Calculated properties

amorphous InGaZnO4 (cooled at 3 K/ps), In atom (neighbours O at 2.06, 2.14, 2.17, 2.25, 2.27 and 2.37 Å; nearest metal Zn at 2.96 Å; 5.86 Å from the defect) at an O vacancy holding one H (charge 0; as H on metal; the missing O was bonded to 3 Ga; nearest metals Ga at 1.7 Å, Ga at 1.9 Å, Ga at 2.2 Å, Ga at 3.0 Å and Zn at 3.4 Å)
functional: HSE06 on r²SCAN geometries
remark: not checked against measurements; a learned potential made the glass; this method's Ga and In couplings were 30 to 70% too small in two measured radicals; the isotropic part lacks core polarization; this form is never the stable one in HSE06
isotropic ¹¹⁵In hyperfine coupling: 37.8 MHz
principal ¹¹⁵In hyperfine value (smallest in size): 34.6 MHz
principal ¹¹⁵In hyperfine value (middle in size): 35.0 MHz
principal ¹¹⁵In hyperfine value (largest in size): 43.8 MHz

amorphous In-Ga-Zn-O (In:Ga:Zn = 4:2:3), In atom (neighbours O at 2.09, 2.10, 2.11, 2.23 and 2.38 Å; nearest metal In at 3.33 Å; 7.32 Å from the defect) at an O vacancy holding one H (charge 0; as H on metal; the missing O was bonded to 3 In; nearest metals In at 2.1 Å, In at 2.2 Å, In at 2.3 Å, Ga at 3.0 Å and Zn at 3.4 Å)
functional: LAK on r²SCAN geometries
remark: not checked against measurements; a learned potential made the glass; it may ionize in a larger cell; the isotropic part lacks core polarization; this form is never the stable one in HSE06
isotropic ¹¹⁵In hyperfine coupling: 73.0 MHz
principal ¹¹⁵In hyperfine value (smallest in size): 73.0 MHz
principal ¹¹⁵In hyperfine value (middle in size): 73.0 MHz
principal ¹¹⁵In hyperfine value (largest in size): 74.0 MHz

amorphous In-Ga-Zn-O (In:Ga:Zn = 2:1:3), In atom (neighbours O at 2.03, 2.10, 2.30 and 2.44 Å; nearest metal In at 2.99 Å; 1.72 Å from the defect) with the most spin in its sphere at an O vacancy with one H 2.1 Å away (charge 0; as H on metal; the missing O was bonded to 2 In, 1 Ga and 1 Zn; the metals nearest to the vacant site are In at 1.7 Å, In at 1.8 Å, Ga at 2.5 Å, Zn at 2.6 Å and Zn at 3.2 Å)
functional: LAK on r²SCAN geometries
remark: not checked against measurements; a learned potential made the glass; the isotropic part lacks core polarization; this form is never the stable one in HSE06
isotropic ¹¹⁵In hyperfine coupling: 2171 MHz
principal ¹¹⁵In hyperfine value (smallest in size): 2068 MHz
principal ¹¹⁵In hyperfine value (middle in size): 2074 MHz
principal ¹¹⁵In hyperfine value (largest in size): 2371 MHz

amorphous In-Ga-Zn-O (In:Ga:Zn = 3:2:1), In atom (neighbours O at 2.10, 2.12, 2.14, 2.15 and 2.18 Å; nearest metal Zn at 3.10 Å; 4.58 Å from the defect) at an O vacancy with one H 3.3 Å away (charge 0; as H on metal; the missing O was bonded to 1 Ga and 3 Zn; the metals nearest to the vacant site are Ga at 1.7 Å, In at 1.9 Å, Zn at 2.2 Å, Ga at 3.3 Å and In at 3.8 Å)
functional: HSE06 on r²SCAN geometries
remark: not checked against measurements; a learned potential made the glass; this method's Ga and In couplings were 30 to 70% too small in two measured radicals; the isotropic part lacks core polarization; this form is never the stable one in HSE06
isotropic ¹¹⁵In hyperfine coupling: 76.1 MHz
principal ¹¹⁵In hyperfine value (smallest in size): 73.3 MHz
principal ¹¹⁵In hyperfine value (middle in size): 73.5 MHz
principal ¹¹⁵In hyperfine value (largest in size): 81.6 MHz

amorphous In-Ga-Zn-O (In:Ga:Zn = 3:1:1), In atom (neighbours O at 2.05, 2.12, 2.18 and 2.19 Å; H at 1.72 Å; nearest metal In at 3.02 Å; 1.72 Å from the defect) at an O vacancy with one H 2.4 Å away (charge 0; as H on metal; the missing O was bonded to 3 In and 1 Ga; the metals nearest to the vacant site are Ga at 1.6 Å, In at 2.3 Å, In at 2.5 Å, In at 3.6 Å and Ga at 3.8 Å)
functional: LAK on r²SCAN geometries
remark: not checked against measurements; a learned potential made the glass; it may ionize in a larger cell; the isotropic part lacks core polarization; this form is never the stable one in HSE06
isotropic ¹¹⁵In hyperfine coupling: -161 MHz
principal ¹¹⁵In hyperfine value (smallest in size): -146 MHz
principal ¹¹⁵In hyperfine value (middle in size): -166 MHz
principal ¹¹⁵In hyperfine value (largest in size): -170 MHz